Computed values

La3SbO4(OH) (space group R3m) was studied in HSE06, where its band gap by HSE06 equals 1.35 eV.
Cr2SbAsO6 (space group R3) was studied in HSE06, where its band gap by HSE06 equals 3.98 eV.
bismuth copper oxide (Bi2CuO4) (space group C2/c) was studied in HSE06, where its band gap by HSE06 equals 2.86 eV. In the lab, Bi2CuO4 (P4/ncc) shows a band gap of 1.7 eV.
Within HSE06, silver nickel chloride (AgNiCl4) (space group P2/m) is found to have a band gap by HSE06 of 0.92 eV.
Within HSE06, manganese chromium oxide (Mn2Cr5O12) (space group Cc) is found to have a band gap by HSE06 of 1.09 eV.
thallium gold sulfide (TlAuS2) (space group P4/mbm) was studied in HSE06, where its band gap by HSE06 equals 0.31 eV.
CsBaCrF6 (space group P63mc) was studied in HSE06, where its band gap by HSE06 equals 6.06 eV.
WBrCl2 (space group C2/m) was studied in HSE06, where its band gap by HSE06 equals 3.13 eV.
Within HSE06, sodium nickel oxide (Na4NiO4) (space group Cmcm) is found to have a band gap by HSE06 of 1.93 eV.
Cr5O6F6 (space group C2/m) was studied in HSE06, where its band gap by HSE06 equals 0.06 eV.
Cs3CuO3 (space group P63/m) was studied in HSE06, where its band gap by HSE06 equals 2.39 eV.
Within HSE06, francium titanium fluoride (FrTi2F6) (space group C2/c) is found to have a band gap by HSE06 of 0.71 eV.